Task: estimate the PBE+U result for SrMnSnO4 in P212121.
Answer: largest local spin magnetic moment μ_spin 4.580 Bohr magnetons

Task: estimate the AM05 result for V3MoO6 in R3 (+2.4% uniaxial strain along [0001]).
Answer: largest local spin magnetic moment μ_spin 1.270 Bohr magnetons